1. Li2La4Pd3Pt3 in I4/mmm: PET-MAD-S 1.6 (machine-learned potential) formation energy from the elements -0.81 eV per atom
2. CdHg3O4 in Pm, -2% biaxial strain in the (010) plane: BEEF-vdW calculated lowest direct band-gap energy E_dir 1.123 eV
3. InAl3P3As in P3m1, trigonal: HSE06 hybrid DFT calculated lowest direct band-gap energy E_dir 2.354 eV
4. elpasolite cesium lithium yttrium bromide: DFT-LDA mean atomic volume 30.7 Å³ per atom
5. HfFeNiSi2 in I-4m2, tetragonal, -1.6% [001] uniaxial strain: PET-OMat-S (machine-learned potential) (remark: without LO-TO splitting) highest optical phonon frequency at Γ 522 1/cm
6. ZrIr2Pt in P4/mmm: DFT (PBEsol) elastic stiffness coefficient c13 206.4 GPa, elastic stiffness coefficient c33 439.3 GPa, elastic stiffness coefficient c44 204.3 GPa, free-carrier plasma energy averaged over all directions 5.619 eV, ħω_p,ab 5.816 eV, Drude plasma energy ħω_p along the c axis 5.202 eV
7. ZrNbAl2Ga2 in Imm2, orthorhombic: PET-MAD-S 1.6 (machine-learned potential) mean atomic volume 16.1 Å³ per atom
8. InB3As2Sb2 in R3m, rhombohedral: DFT-LDA formation energy from the elements 0.31 eV per atom
9. weberite-type La3TaO7, +1% [100] uniaxial strain: r2SCAN meta-GGA calculated lowest direct band-gap energy E_dir 4.118 eV [experimental value: unstrained La3TaO7 (orthorhombic weberite, Cmcm): band gap = 4.6 eV]
10. NaLiCa2SbP in Pm, monoclinic: HSE06 hybrid DFT formation energy from the elements -0.92 eV per atom
11. Ba3P2 (tribarium diphosphide) in P-3m1, trigonal: DFT (PBEsol) (remark: doubtful) cell parameter along the c axis 6.726 Å
12. AlAsO4 (aluminum orthoarsenate) in P21, monoclinic: HSE06 hybrid DFT lowest Γ-point phonon frequency excluding acoustic modes (imaginary reported as negative) -30.39 1/cm
13. BaRaCaSO6 in F-43m, cubic: r2SCAN+D3(BJ) lowest Γ-point phonon frequency excluding acoustic modes (imaginary reported as negative) 120.3 1/cm, average high-frequency dielectric constant 3.906, n∞ (orientational average) 1.976, ne − no 0.000
14. SrCdSn in P63mc, hexagonal: DFT (PBEsol) density of states N(E) averaged over approximately EF ± 0.2 eV 0.105 states/eV per atom
15. Ga2Al2BAs5 in R3m, +0.5% biaxial strain in the (10-10) plane: DFT (PBEsol) (remark: without LO-TO splitting) highest optical phonon frequency at Γ 625 1/cm
16. MgCdZn4O6 in Pmm2, orthorhombic: DD-RSH-CAM calculated energy gap 3.45 eV
17. GaAlP2 in I-42d: r2SCAN meta-GGA ρ_calc 3.232 g/cc, average nearest-neighbor distance 2.365 Å, lattice parameter along the a axis 5.462 Å, cell parameter along the c axis 10.93 Å, average nearest-neighbor distance at the 4-coordinate P site 2.365 Å
18. Sc4Se3SCl4 in Fmm2, orthorhombic, (001)-plane biaxial strain: +2%: r2SCAN+D3(BJ) distance from sulfur to the furthest atom in its first coordination sphere 2.646 Å, perpendicular strain ε⊥ along the (001) normal -1.054 %
19. TiMnRhPb in F-43m, cubic: DFT (PBEsol) elastic stiffness coefficient c44 82.39 GPa, ν (Hill average) 0.323, speed of sound (longitudinal, polycrystalline) 5.054 km/s, transverse sound velocity vt of the polycrystalline aggregate 2.583 km/s, Debye temperature from elastic constants 348.5 K
20. MgMo2Si2 in P4/mbm, tetragonal: optB88-vdW mean atomic volume 14.9 Å³ per atom
21. Na2H2ClF3 in Pm, monoclinic, +4.5% equibiaxial strain in (001), other strain components zero: DFT (PBEsol) (remark: without LO-TO splitting) highest optical phonon frequency at Γ 2164 1/cm
22. HfFeGa5 in P4/mmm, tetragonal: HSE06 hybrid DFT calculated energy gap 0.00 eV
23. ScZn2SbSO5 in P1, triclinic: DFT-LDA (remark: doubtful: it includes the strain energy of another functional's geometry) formation energy from the elements -2.01 eV per atom
24. Nb2Ru2CN2 in Imm2: r2SCAN meta-GGA calculated energy gap 0.00 eV
25. MgCd3S2Se2 in R3m, rhombohedral: r2SCAN meta-GGA me* 0.16 m_e
26. Ag2BiGaTe4 in I-4, tetragonal: r2SCAN meta-GGA harmonic average of the effective mass of holes over crystal directions 0.492 m_e
27. Sc3Te2Se in P-3m1, trigonal, -1.5% [0001] uniaxial strain: DFT (PBEsol) mean atomic volume 22.7 Å³ per atom
28. MgMn2O8 in P-3m1, trigonal: rVV10 formation energy from the elements -1.65 eV per atom
29. 3R graphite (carbon), -2% [11-20] uniaxial strain: rVV10 energy relative to the unstrained structure 11.64 meV atom⁻¹, σ_uniaxial (tensile > 0) -21.23 GPa
30. WMo2S4Te2 in Cm, +2% uniaxial strain along [010]: rVV10 mean atomic volume 21.4 Å³ per atom
31. LaPtI in P-3m1, trigonal, (0001)-plane biaxial strain: +1.5%: r2SCAN+D3(BJ) calculated lowest direct band-gap energy E_dir 1.335 eV
32. Cs2AuH5 in I4mm, tetragonal: PET-OMat-S (machine-learned potential) elastic stiffness coefficient c44 4.87 GPa, ν (Hill average) 0.310, speed of sound (longitudinal, polycrystalline) 1.999 km/s, transverse sound velocity vt of the polycrystalline aggregate 1.050 km/s, Debye temperature from elastic constants 121.4 K